We ran HSEsol+SOC on Lu2TeS (space group R-3m) and found that its density of states within about 0.2 eV of the Fermi level is 0.232 states/eV per atom and its mean Fermi velocity is 4.250 10⁵ m/s.
We ran HISS on intermetallic Ca8Pd (space group Fm-3m) and found that its bulk modulus is 19 GPa.
When intermetallic Co2Pd2Ni3 (space group Cm) (sheared by +1.5% between the [010] and [100] axes) is calculated with r²SCAN, the magnetic moment is 0.95 μB/atom.
We ran r²SCAN+rVV10 on C6H6BrN (space group P21/m) (at 1.5 GPa) (remark: doubtful) and found that its hole mass (harmonic mean over directions) is 3.658 m_e.